TeSeBr in Cmcm by r2SCAN+rVV10 → interband part of Im ε(ω) at a photon energy of 3 eV 14, interband part of Im ε(ω) at a photon energy of 5 eV 5.1
V5W4Fe in P4/mmm by r²SCAN → interband part of Im ε(ω) at a photon energy of 3 eV 21, interband part of Im ε(ω) at a photon energy of 5 eV 19
SnWTi<sub>2</sub> in P4/mmm, No. 123 by r²SCAN → interband part of Im ε(ω) at a photon energy of 3 eV 20, interband part of Im ε(ω) at a photon energy of 5 eV 13
Mo<sub>3</sub>Sr<sub>2</sub>As<sub>3</sub> in P-6m2, No. 187 by r²SCAN → interband part of Im ε(ω) at a photon energy of 3 eV 15, interband part of Im ε(ω) at a photon energy of 5 eV 12